{"formula": "surface reaction (CH₃)₂NNH₂* → N(CH₃)₂* + NH₂* on Ru(0001) precovered with 1.3 PhEt/nm²", "case": "1.59 nm² cell, PhEt: ethylbenzene", "xc": "harmonic transition-state theory on RPBE//rev-vdW-DF2", "remark": "any barrier to entering the layer is left out; may be too fast, as any rise to the separated fragments isn't counted", "log10 of the probability of reaction per impinging gas molecule at 300 °C, provided the layer does not block it": -8.7}
{"formula": "HCHO* → CH₂* + O* on Mo(110) precovered with 10.7 F/nm²", "case": "1.12 nm² cell", "xc": "harmonic transition-state theory on rev-vdW-DF2", "remark": "this method missed its lab check on clean surfaces' barriers; the layer has a lower arrangement that the search missed; the layer rearranges into a higher form than its reference, and a lower one may exist; any barrier to entering the layer is left out", "log10 of the probability of reaction per impinging gas molecule at 300 °C, provided the layer does not block it": 0.0}